Calculated properties

[LAK] cubic Mo3Ir (Pm-3n), r2SCAN structure (remark: the lattice has imaginary phonons at 295 K in one or more functionals): Sharvin conductance per unit area through the (001) plane = 0.686 ×10¹⁵ S/m², Sharvin conductance per unit area through the (110) plane = 0.746 ×10¹⁵ S/m², Sharvin conductance per unit area through the (111) plane = 0.779 ×10¹⁵ S/m²
[HSE06] CaCu5-type YCu5 (remark: not checked against measurements): Sharvin conductance per unit area through the (0001) plane = 0.961 ×10¹⁵ S/m², Sharvin conductance per unit area through the (10-10) plane = 0.599 ×10¹⁵ S/m², Sharvin conductance per unit area through the (11-20) plane = 0.631 ×10¹⁵ S/m², Sharvin conductance per unit area through the (10-11) plane = 0.875 ×10¹⁵ S/m², orientation-averaged ballistic conductance per unit area = 0.773 ×10¹⁵ S/m²
[HSE06] orthorhombic V3GeN (Cmcm), r2SCAN structure, axes a < c < b (remark: a lower, magnetic state may exist): Sharvin conductance per unit area through the (111) plane = 0.563 ×10¹⁵ S/m²
[PBEsol] RbAu4In6 (P-6m2), r2SCAN structure: Sharvin conductance per unit area through the (0001) plane = 0.513 ×10¹⁵ S/m², Sharvin conductance per unit area through the (10-10) plane = 0.363 ×10¹⁵ S/m², Sharvin conductance per unit area through the (11-20) plane = 0.367 ×10¹⁵ S/m², Sharvin conductance per unit area through the (10-11) plane = 0.486 ×10¹⁵ S/m²
[r²SCAN + SOC] tetragonal La2Rh2In (P4/mbm), r2SCAN structure: Sharvin conductance per unit area through the (001) plane = 0.374 ×10¹⁵ S/m², Sharvin conductance per unit area through the (100) plane = 0.238 ×10¹⁵ S/m², Sharvin conductance per unit area through the (110) plane = 0.238 ×10¹⁵ S/m², Sharvin conductance per unit area through the (101) plane = 0.360 ×10¹⁵ S/m², Sharvin conductance per unit area through the (111) plane = 0.345 ×10¹⁵ S/m²
[LAK] CuSe2 (Pnnm), r2SCAN structure, axes c < a < b: Sharvin conductance per unit area through the (111) plane = 0.557 ×10¹⁵ S/m²
[HSE06] La3GaBr3 (Pm-3m), r2SCAN structure (remark: without dispersion, so weakly bound layers or chains may lie too far apart): Sharvin conductance per unit area through the (001) plane = 0.153 ×10¹⁵ S/m², Sharvin conductance per unit area through the (110) plane = 0.153 ×10¹⁵ S/m², Sharvin conductance per unit area through the (111) plane = 0.153 ×10¹⁵ S/m²
[PBEsol] MgCu4In (F-43m) (remark: not checked against measurements): Sharvin conductance per unit area through the (001) plane = 0.845 ×10¹⁵ S/m², Sharvin conductance per unit area through the (110) plane = 0.890 ×10¹⁵ S/m², Sharvin conductance per unit area through the (111) plane = 0.851 ×10¹⁵ S/m², orientation-averaged ballistic conductance per unit area = 0.871 ×10¹⁵ S/m²
[LAK] orthorhombic LuOsB2 (Pnma), r2SCAN structure, axes b < a < c: Sharvin conductance per unit area through the (111) plane = 0.224 ×10¹⁵ S/m²
[r²SCAN + SOC] Hf2CuSb3 (P-4m2), r2SCAN structure: Sharvin conductance per unit area through the (001) plane = 0.250 ×10¹⁵ S/m², Sharvin conductance per unit area through the (100) plane = 0.493 ×10¹⁵ S/m², Sharvin conductance per unit area through the (110) plane = 0.459 ×10¹⁵ S/m², Sharvin conductance per unit area through the (101) plane = 0.465 ×10¹⁵ S/m², Sharvin conductance per unit area through the (111) plane = 0.448 ×10¹⁵ S/m²
[r²SCAN] hexagonal calcium digermanide (P63mc), r2SCAN structure: Sharvin conductance per unit area through the (0001) plane = 0.0556 ×10¹⁵ S/m², Sharvin conductance per unit area through the (10-10) plane = 0.0692 ×10¹⁵ S/m², Sharvin conductance per unit area through the (11-20) plane = 0.0698 ×10¹⁵ S/m², Sharvin conductance per unit area through the (10-11) plane = 0.0691 ×10¹⁵ S/m²
[LAK] orthorhombic CaCuIn2 (Cmcm), r2SCAN structure, axes a < c < b: Sharvin conductance per unit area through the (111) plane = 0.412 ×10¹⁵ S/m²
[r²SCAN] BaPd4B (Pnma), r2SCAN structure, axes b < a < c: Sharvin conductance per unit area through the (111) plane = 0.266 ×10¹⁵ S/m²
[LAK] orthorhombic Ca2AgSi3 (Fmmm), r2SCAN structure, axes a < b < c: Sharvin conductance per unit area through the (001) plane = 0.0972 ×10¹⁵ S/m², Sharvin conductance per unit area through the (100) plane = 0.137 ×10¹⁵ S/m², Sharvin conductance per unit area through the (010) plane = 0.0783 ×10¹⁵ S/m², Sharvin conductance per unit area through the (110) plane = 0.110 ×10¹⁵ S/m², Sharvin conductance per unit area through the (101) plane = 0.126 ×10¹⁵ S/m², Sharvin conductance per unit area through the (011) plane = 0.0888 ×10¹⁵ S/m²
[PBEsol] orthorhombic ZrAu4 (Pnma), r2SCAN structure, axes b < a < c: Sharvin conductance per unit area through the (111) plane = 0.383 ×10¹⁵ S/m²
[r²SCAN + SOC] orthorhombic zirconium diphosphide (Pnma), r2SCAN structure, axes b < a < c: Sharvin conductance per unit area through the (111) plane = 0.147 ×10¹⁵ S/m²